Within r²SCAN+rVV10, rhombohedral Bi6TaO12 (R-3) is found to have a density of 9.44 g/cm³, an energy above competing phases of 48 meV/atom, a cohesive energy of 4.68 eV/atom and a states at Fermi level of 0.51 per eV per atom. trirutile nickel tantalate was studied in r²SCAN+U, where its density equals 8.41 g/cm³ and its energy above competing phases equals -35 meV/atom. Within r²SCAN+rVV10, triclinic In3AsSe6 (P-1) is found to have a density of 5.44 g/cm³, an energy above competing phases of 35 meV/atom and a cohesive energy of 3.23 eV/atom. orthorhombic ScGeSe3 (Cmc21) was studied in HSE06+D3, where its density equals 5.21 g/cm³ and its energy above competing phases equals 101 meV/atom. La2IrO6 (P42/mnm) was studied in r²SCAN, where its density equals 6.79 g/cm³, its energy above competing phases equals 130 meV/atom and its cohesive energy equals 5.89 eV/atom. WMo (P4/nmm) was studied in r²SCAN, where its density equals 14.74 g/cm³, its energy above competing phases equals 8 meV/atom, its cohesive energy equals 6.80 eV/atom and its states at Fermi level equals 0.47 per eV per atom. Within r²SCAN, NaAlP2S6 (Fdd2) is found to have a density of 2.14 g/cm³, an energy above competing phases of -34 meV/atom and a cohesive energy of 3.69 eV/atom. orthorhombic Bi2In4O9 (Pbam) was studied in r²SCAN, where its density equals 7.29 g/cm³, its energy above competing phases equals 68 meV/atom and its cohesive energy equals 4.24 eV/atom.